First-principles data

With SevenNet-0 (machine-learned potential), we obtain for hexagonal La3CuTiS7 (P63) a ΔE_f of -1.77 eV atom⁻¹.